First-principles data

At the r2SCAN level, hexagonal ruthenium (P63/mmc) (in compression along [2-1-10], other stresses relaxed) shows a lowest phonon frequency (over a small supercell's wavevectors without the translations, negative if imaginary, at 10% compressive strain) of 3.18 THz and a lowest phonon frequency (over a small supercell's wavevectors without the translations, negative if imaginary, at 12% compressive strain) of 1.82 THz. At the r2SCAN level, SiO2 (P3121) (α-quartz structure, in tension along [10-10], other stresses relaxed) shows a lowest phonon frequency (over a small supercell's wavevectors without the translations, negative if imaginary, at 42.5% tensile strain) of 2.68 THz.